With ωB97X-D3(BJ), we obtain for the gas-phase ligand exchange RuH2(O)F2 + SiH4 → RuH3(O)F + SiH3F a Si–H bond length (reacting bond, second reactant) of 1.48 Å, a Mayer bond order of the reacting Si-H bond in the second reactant of 0.96 and a q(Si) (Hirshfeld, second reactant) of 0.29 e.

With r2SCAN+rVV10, we obtain for the reaction O-H* + O-Mg(OH)* → (O)2Mg* + H2O (condensation; following O-H* + MgCp2 → O-Mg(C5H5)* + CpH and then O-Mg(C5H5)* + H2O → O-Mg(OH)* + CpH; the grafted Mg is bonded to one O and two OH of the surface) on amorphous SiO2 with 4.1 OH per nm² (1.45 nm² cell) (remark: not checked against measurements; one patch of a glass that a learned potential made; the starting surface has a lower form) a reaction energy to the separated products of 0.99 eV, an E_adsorbed products − E_reactants, before desorption of -0.12 eV and a gaseous product desorption energy of 1.12 eV.

Calculations on Ni on a lattice site in hexagonal osmium (Os) in P63/mmc, no. 194 with optB86b-vdW on r2SCAN geometries (remark: not checked against measurements) yield a Ni defect formation energy (reference: elemental bulk Ni) of 0.64 eV.

Calculations on the recoil ejection of H2O from the surface of amorphous HfO2 with 6.7 OH per nm², then modified (added HCl: 0.8 per nm²) (kick along the outward normal to the group H2O as a whole, which has 1 O-Hf bond to the surface and whose O lies 0.73 Å below the highest atom, 1.19 nm² cell at 0 K) with HSE06 on r2SCAN geometries (remark: not checked against measurements; a learned potential made the glass) yield a rigid separation energy of neutral H2O from the surface (no atoms relaxed) of 2.08 eV.

With r2SCAN+rVV10, we obtain for the band of the N-C stretch of CH3 bonded to N (mixed with the C-C stretch of CH3 bonded to C; 3 modes per cell) at the reacting site after the step Si-H* + Hf(NEtMe)4 → Si-Hf(NEtMe)3* + HNEtMe on Si(111), with one H on each top Si atom (1.2 nm² cell) (remark: the product may have lower forms) a relative contribution of the named vibration to the band of 44 %.

Calculations on a Pt atom (in a molecule with no bond to the surface; bonded to 8 C) of intact adsorbed Pt(MeCp)Me3 on amorphous Al2O3 surface with OH at an areal density of 7.2 nm⁻² (coverage 0.90 per nm²) with r2SCAN ΔSCF on r2SCAN+rVV10 geometries (remark: not checked against measurements; one small patch, and a learned potential made the glass; the surface is metastable, as it has a lower form; less sure for a transition metal in a compound) yield a core-level Pt 4f7/2 binding-energy shift (relative to Pt bonded to 8 C in gaseous Pt(MeCp)Me3) of -0.60 eV, an initial-state part of the Pt 4f7/2 shift (relative to Pt bonded to 8 C in gaseous Pt(MeCp)Me3) of 0.11 eV and a final-state (screening) part of the Pt 4f7/2 shift (relative to Pt bonded to 8 C in gaseous Pt(MeCp)Me3) of -0.71 eV.

With LDA on r2SCAN+rVV10 geometries, we obtain for a free-standing (010) film of 6 cation layers cut from polar orthorhombic (Pca21) Hf0.5Zr0.5O2 (polar axis c, Hf and Zr in alternate planes, with 1 × (3 O replaced by 2 N) on each face per 27 Å² cell) (remark: not checked against measurements; the bare film is only metastable) a substitution energy relative to the bare film per 3 O replaced with 2 N, with NH3 as reactant and H2O as product (negative if favourable) of 4.956 eV.

Calculations on the ligand transfer O* + COCl2 → O-COCl* + Cl*, which hands Cl to a top Zr atom (originally bonded to 6 O) on bare monoclinic ZrO2(-111) (1.33 nm² cell) with transition-state theory on r2SCAN+rVV10 (remark: not checked against measurements; a lower path may exist) yield a common logarithm of the elementary-step rate constant in s⁻¹ at 150 °C, referenced to the adsorbed state of 10.3, a common logarithm of the elementary-step rate constant in s⁻¹ at 250 °C, referenced to the adsorbed state of 10.7 and a common logarithm of the elementary-step rate constant in s⁻¹ at 350 °C, referenced to the adsorbed state of 11.0.

With r2SCAN ΔSCF, we obtain for a Ga atom (with a share of the trapped electrons; neighbours O at 1.86, 1.95 and 2.01 Å; nearest metal Zn at 2.42 Å; 1.7 Å from the defect) at an O vacancy with one H 2.3 Å away (charge -1; as H on metal; the missing O was bonded to 2 Ga and 1 Zn; the metals nearest to the vacant site are Zn at 1.2 Å, Ga at 1.7 Å, Ga at 2.5 Å, Ga at 3.0 Å and Ga at 3.1 Å) in Ga-Zn-O in the amorphous phase (Ga:Zn at. ratio 2:1) (remark: not checked against measurements; a learned potential made the glass; metals trap two of the electrons; without the cell's charged background, about 0.2 eV higher per unit of positive charge) a Ga 2p chemical shift in binding energy, referenced to the average of all Ga sites in the defect-free film of -0.62 eV.

Calculations on a single Si adatom on Ru(0001), with a full layer of H in fcc hollows with rev-vdW-DF2 (remark: the same calculation in r2SCAN+rVV10 missed its lab check on barriers) yield a lowest hopping diffusion barrier of 0.705 eV.

Calculations on bond scission SiHCl3* → SiCl3* + H* on Ru/Si-terminated CsCl-structure RuSi(110) bearing 3.1 coadsorbed PF3 per nm² (0.97 nm² cell) with harmonic transition-state theory on optB88-vdW//rev-vdW-DF2 (remark: the same calculation in rev-vdW-DF2 missed its lab check on clean surfaces' barriers; may be too fast, as any rise to the separated fragments isn't counted) yield a log10 of the forward rate constant in s⁻¹ at 200 °C of 7.2, a log10 of the forward rate constant in s⁻¹ at 300 °C of 7.9, a log10 of the forward rate constant in s⁻¹ at 400 °C of 8.4 and a log10 of the reactive uptake coefficient at 300 °C, excluding site blocking by the layer of -3.0.

With HISS, we obtain for V_O–2H complex near the interface of a-ZrO2 on a-Al2O3 (0.1 Å into the amorphous Al2O3 from interface 1) (remark: one site in one model; one charge is only metastable; the glass itself may hold the carrier; the same calculation in HSE06 missed its lab check) a (-1/-2) charge transition level above the VBM of amorphous ZrO2 of 5.91 eV.

With optB88-vdW//rev-vdW-DF2, we obtain for Mo((CH3)3CN)(N(CH3)2)2 adsorbed on Si-terminated Mo5Si3(110) (remark: the same calculation in rev-vdW-DF2 missed its lab check) an E_f (vs. Mo(s), CH4(g), NH3(g), H2(g)) of 4.86 eV.

With r2SCAN, we obtain for an O atom (bonded to 2 In and 2 Ga; 3.43 Å from the defect) at an O vacancy (charge +2; the missing O was bonded to 2 In and 1 Ga; nearest metals In at 2.2 Å, In at 2.2 Å, Ga at 2.9 Å, In at 3.1 Å and Ga at 3.2 Å) in In-Ga-O in the amorphous phase (In:Ga at. ratio 2:1) (remark: such values missed their lab check; a learned potential made the glass; the sign means little, as η is near 1) a C_Q(¹⁷O) of 1.88 MHz and an EFG asymmetry parameter η of 0.99.

Calculations on In migration by the vacancy mechanism in WC in P-6m2 (on C's site, paired with a vacancy of C) with RPBE on r2SCAN geometries (remark: not checked against measurements; an upper bound; activation energies built on it missed their lab check) yield a migration energy in the (001) plane of 3.10 eV, an upper-bound activation energy for migration in three dimensions of 4.79 eV and a highest transition-state energy among the impurity hops, referenced to the ground-state impurity–vacancy complex of 2.21 eV.

With HSE06 on r2SCAN geometries, we obtain for an O atom (bonded to 1 In and 3 Zn at 1.97 to 2.19 Å) in In-Zn-O in the amorphous phase (In:Zn at. ratio 1:2) (defect-free, quenched sample 3) (remark: such values missed their lab check; a learned potential made the glass) a C_Q(¹⁷O) of -2.38 MHz.

With RPBE on r2SCAN geometries, we obtain for Re diffusion via vacancies in tetragonal titanium trialuminide (TiAl3) in I4/mmm, no. 139 (starting from Re on Al's site and a vacancy of Al, whose lowest pair has Re moved to Ti's site) (remark: not checked against measurements; the host rearranges differently round the pair and the lone vacancy) a solute–vacancy binding enthalpy at 0 K (positive when the pair is bound) of 0.69 eV.

With PBEsol, we obtain for perovskite BaZrO3 with 1 Mg and 1 W both substituting for Zr per 8 formula units (lowest arrangement found, stress-free, space group C2/m) (remark: not checked against measurements) a lowest optical phonon frequency at q = 0 (40-atom cell, no non-analytic correction) of 41 cm⁻¹ and an ω_max(Γ) (optical modes, 40-atom cell, no LO-TO splitting) of 809 cm⁻¹.

With HSE06 on r2SCAN+rVV10 geometries, we obtain for wurtzite-type Zn0.67Mg0.33O with strontium substituted on 16.7% of the cation sites (stress-free, one quasi-random Zn24Mg16Sr8O48 cell, uniform polarization reversal through the layered hexagonal structure) a calculated E_gap (at the transition state) of 3.29 eV.

Calculations on a Zn atom (bonded to 4 O; 3.59 Å from the defect) at an O vacancy with one H 3.0 Å away (charge -1; as H on metal; the missing O was bonded to 1 Ga and 2 Zn; the metals nearest to the vacant site are Ga at 1.6 Å, Zn at 1.7 Å, Zn at 2.0 Å, Zn at 3.0 Å and Zn at 3.2 Å) in amorphous In-Ga-Zn oxide (In:Ga:Zn = 5:1:3) with r2SCAN (remark: such values missed their lab check; a learned potential made the glass; it may ionize in a larger cell; metals trap two of the electrons, and in HSE06 such forms are almost never as stable as charge +1) yield a nuclear quadrupole coupling constant C_Q of ⁶⁷Zn of -23.0 MHz and an EFG asymmetry parameter η of 0.23.

With r2SCAN+rVV10, we obtain for the band of the umbrella of CH3 bonded to O (2 modes per cell) at the reacting site after the step N-H* + SiPh(OMe)3 → N-SiPh(OMe)2* + MeOH on β-phase Si3N4 (0001) surface with areal densities of 6.0 NH2/nm² and 6.0 NH/nm² (1.5 nm² cell) (remark: such values missed their lab check in r2SCAN+rVV10; the product may have lower forms) a harmonic vibrational frequency (intensity-weighted average) of 1465 cm⁻¹ and a harmonic frequency ω of the deuterated analog (D for H) of 1114 cm⁻¹.

Calculations on P-site O complexed with Ga-site Mg in 3C-gallium phosphide (charge -1, spin 1/2, about Cs symmetry, nucleus: O with 2 Ga at 1.94 Å and 1 Mg at 2.00 Å, part of the defect, 2.89 Å from the atom with the most spin) with PBEsol on HSE06 geometries yield an a_iso(¹⁷O) of -132 MHz, an electron–nuclear dipolar coupling constant T for ¹⁷O (A∥ = A_iso + 2T) of -7.64 MHz, a ¹⁷O quadrupolar coupling constant CQ of -5.01 MHz and a spin density integrated over the atom's Voronoi cell of 0.093 electrons.

With rev-vdW-DF2//r2SCAN+rVV10, we obtain for the removal of one surface atom as IrF4(g) on Ir(111)-(2×2)-O (0.25 ML O in fcc hollows) with 15.7 F per nm² adsorbed (1.02 nm² cell) (remark: not checked against measurements; a rebuilt layer, which a real surface needn't reach; an upper bound) a lowest-energy removal cost among the sites examined, any ligands taken off the surface of 3.37 eV.

Calculations on gaseous GeMe2F (name: fluorodimethylgermanium) with binary-encounter-Bethe (BEB) theory on G0W0 levels//ωB97X-D3(BJ) (remark: not checked against measurements) yield a ⟨σ_ion v⟩ for Maxwellian electrons at kT_e = 2 eV of 2.9e-16 m³/s, a ⟨σ_ion v⟩ for Maxwellian electrons at kT_e = 3 eV of 2.1e-15 m³/s, a ⟨σ_ion v⟩ for Maxwellian electrons at kT_e = 5 eV of 1.4e-14 m³/s and a ⟨σ_ion v⟩ for Maxwellian electrons at kT_e = 10 eV of 7.2e-14 m³/s.

With PBEsol ΔSCF on r2SCAN+rVV10 geometries, we obtain for a surface Zn atom (bonded to 2 F and O, and to F of the adsorbate; 1.2 Å below the adsorbate-free surface's top heavy atom; one of 2 alike) beside reacted ClF3 (split into ClF2 (on O and Zn) and F (on Zn)) on ZnO(10-10) (wurtzite), fluorinated, 11.9 F per square nanometre (coverage 0.75 per nm²) (remark: its lab check passed, but had no case like this; the surface is metastable, as it has a lower form; other products may be lower) a Zn 2p3/2 binding energy shift relative to the substrate peak of 0.65 eV.

With DD-PBE0 on HSE06 geometries, we obtain for Ti-site Ru in rutile (titanium dioxide) (charge 0, spin 1, about D2h symmetry, nucleus: Ti with 6 O at 1.91 to 1.99 Å, 2.93 Å from the atom with the most spin, mean of 2 alike) (remark: not checked against measurements; the sign means little, as η is near 1) a ⁴⁷Ti quadrupolar coupling constant of -14.3 MHz.

With HSE06 on r2SCAN geometries, we obtain for an O atom (bonded to 3 In and 1 Ga; 3.97 Å from the defect) at interstitial H (charge -1; as H on metal; nearest metals In at 1.8 Å, In at 2.1 Å, In at 3.1 Å, Ga at 3.3 Å and Ga at 3.3 Å) in In-Ga-O in the amorphous phase (In:Ga at. ratio 1:1) (remark: such values missed their lab check; a learned potential made the glass; usually not the lowest form at this charge; includes a lasting rearrangement of the glass) a C_Q(¹⁷O) of 2.74 MHz.

With r2SCAN-D4//ωB97X-D3(BJ), we obtain for the gas-phase protolysis Sn(CH3O)3Cl + CH3OH → Sn(CH3O)4 + HCl (remark: the same calculation in ωB97M-V missed its lab check on activation energies; the saddle lies below the separated products) a H(TS) − H(separated reactants) at 298 K on the singlet (S = 0) surface of 25.5 kJ/mol.

With PBEsol ΔSCF on r2SCAN+rVV10 geometries, we obtain for a surface Al atom (bonded to 9 Al, and to Cl of the adsorbate; 0.2 Å above the adsorbate-free surface's top heavy atom) beside the adsorbed product of the step AlCl3 → AlCl2* + Cl* on clean (111) surface of aluminum (coverage 0.91 per nm²) (remark: its lab check passed, but had no case like this; the product may have lower forms) a BE(Al 2p3/2) relative to the Fermi edge with single-line experimental calibration of 73.08 eV and an Al 2p3/2 binding energy shift relative to the substrate peak of 0.43 eV.

With harmonic transition-state theory on rev-vdW-DF2, we obtain for the reaction Co(tmeda)Cl2* → Co(CH3N(CH2)CH2CH2N(CH3)CH3)Cl2* + H* on Si-terminated CoSi2(111) precovered with 8.1 Cl per nm² (1.49 nm² cell, tmeda: tetramethylethylenediamine) (remark: this method missed its lab check on clean surfaces' barriers; the surface itself rearranges; the barrier may be far too high, as the path may not begin at the reactant's lowest pose; may be too fast, as any rise to the separated fragments isn't counted) a log10 of the forward rate constant in s⁻¹ at 200 °C of -12.9, a log10 of the forward rate constant in s⁻¹ at 300 °C of -8.7 and a log10 of the forward rate constant in s⁻¹ at 400 °C of -5.7.

With LC-ωPBE, we obtain for a near-interface Si dangling bond with three O back-bonds at SiO2/Si(110) (4.3 Å into the amorphous SiO2 from interface 2, total charge 0, reaction: Si• + H2O → Si-OH + H) (remark: one path at one site in one model; an end point may not be fully relaxed; more than one step, with one saddle converged; r2SCAN's zero-point terms may not suit the hybrids; not checked against measurements) a transition-state energy relative to the isolated neutral dangling bond and gas-phase H2O of 0.48 eV.

With HSE06, we obtain for F on O's site next to F on O's site in alpha-quartz GeO2 in P3121 (in its lowest form at each charge) (remark: not checked against measurements) a relaxation volume in charge state 0 of 6.1 Å3, a dE_f/dε for biaxial strain in the (001) plane, tension positive, q = 0 of -42 meV/%, a minimum ∂E_form/∂ε over orientations, uniaxial tension along [100] with lateral relaxation, charge state 0 of -27 meV/% and a dE_f/dε for uniaxial stress ∥ [100] (ε > 0 in tension, q = 0, max. over orientations) of 4 meV/%.